crystal & space group & system & theory & remark & result \\
\hline
ScLuGa2O6 & P-3m1 & - & DFT (PBE) & - & m$_{h}$* (harmonic average over directions) 1.114 m₀ \\
tetragonal Ga$_{2}$AlPAs$_{2}$ & #119 & - & TPSS & - & calculated min. direct gap 1.381 eV \\
hexagonal SrIn$_{2}$ & #191 & - & DFT (PBEsol) & doubtful: it relaxed to a cell whose proportions differ from the given one's by over 8% & formation energy from the elements -0.44 eV per atom \\
niningerite (magnesium sulfide) & - & biaxially strained by -2% in the (001) plane & GLLB-SC & - & calculated electronic band gap 5.25 eV \\
Cr2Tl & I4/mmm & -3% biaxial strain in the (001) plane & DFT (PBE) & - & DOS within ~0.2 eV of E$_{F}$ 0.996 states/eV per atom; ⟨v$_{F}$⟩ 2.781 10⁵ m/s; energy relative to the unstrained structure 11.41 meV/atom; ⟨σ$_{∥}$⟩ (tension positive) -4.044 GPa \\
WSbBr & P-6m2 & - & SevenNet-0 (machine-learned potential) & doubtful: it includes the strain energy of another functional's geometry & formation energy from the elements 0.16 eV per atom \\
cubic titanium nitride fluoride (TiNF) & #216 & - & PBE+U & without LO-TO splitting & highest-frequency Γ mode without LO–TO splitting 509 cm^-1 \\
rhombohedral MgCd$_{2}$ZnSe$_{4}$ & #160 & lattice fixed to that of MgCd$_{2}$ZnS$_{4}$ & DFT (PBEsol) & without LO-TO splitting & highest-frequency Γ mode without LO–TO splitting 364 cm^-1 \\
monoclinic Mo$_{3}$FeN$_{4}$ & #10 & under uniaxial strain of +3% in the [010] direction & MACE-MPA-0 (machine-learned potential) & - & energy relative to the unstrained structure 10.27 meV/atom; σ (uniaxial, tension positive) 10.90 GPa \\
trigonal MgZnAsCl & #156 & under 3 GPa pressure & DFT (PBEsol) & - & volume 21.9 A^3/atom \\
Na2TaAsO6 & R-3 & - & MACE-MPA-0 (machine-learned potential) & - & formation energy from the elements -2.15 eV per atom \\
monoclinic Ag$_{2}$Sb$_{8}$O$_{21}$ & #12 & - & SevenNet-l3i5 (machine-learned potential) & - & volume 12.0 A^3/atom \\
In2SbCl & Pmn21 & +1% uniaxial strain along [010] & PET-OMat-S (machine-learned potential) & - & volume 31.4 A^3/atom \\
monoclinic Ti$_{7}$NiSi$_{8}$ & #6 & - & DFT (PBE) & - & calculated electronic band gap 0.00 eV \\
trigonal Zn$_{2}$SSe & #156 & under 1 GPa pressure & DFT-LDA & without LO-TO splitting & highest-frequency Γ mode without LO–TO splitting 366 cm^-1 \\
hexagonal silica (SiO$_{2}$) & #182 & +1.5% biaxial (11$\bar{2}$0) strain at constant perpendicular cell length & CHGNet 0.3.0 (machine-learned potential) & - & energy relative to the unstrained structure 3.688 meV/atom; ⟨σ$_{∥}$⟩ (tension positive) 2.392 GPa \\
orthorhombic gadolinium scandate & - & under uniaxial strain of +1.6% in the [010] direction & rigid-ion Morse (force field) & - & energy relative to the unstrained structure 1.911 meV/atom; σ (uniaxial, tension positive) 2.930 GPa \\
Pb2ScTaO6 & Pmm2 & - & r²SCAN+rVV10 & doubtful: it includes the strain energy of another functional's geometry & formation energy from the elements -2.65 eV per atom \\
trigonal SrZn$_{2}$Sb$_{2}$ & #164 & under 8 GPa pressure & DFT-LDA & doubtful & DOS within ~0.2 eV of E$_{F}$ 0.048 states/eV per atom \\
Cr1 O8 Ru2 Ti1 & P2/m & - & LAK & doubtful & calculated electronic band gap 0.00 eV \\
trigonal HfMo$_{2}$CN$_{2}$ & #156 & - & DFT (r2SCAN) & - & formation energy from the elements -0.65 eV per atom \\
monoclinic Hf$_{2}$ZrTiO$_{8}$ & #6 & under uniaxial strain of -1.2% in the [001] direction & DFT (PBEsol) & - & energy relative to the unstrained structure 0.694 meV/atom; σ (uniaxial, tension positive) -1.524 GPa \\
tetragonal Cd$_{3}$BN$_{3}$ & #123 & - & rVV10 & - & formation energy from the elements 0.12 eV per atom \\
rutile nickel fluoride & #136 & biaxially strained by +3% in the (001) plane & DFT (PBE) & doubtful & wavenumber of the lowest-lying optical phonon at the Brillouin zone centre (negative if imaginary) 109.3 cm^-1 \\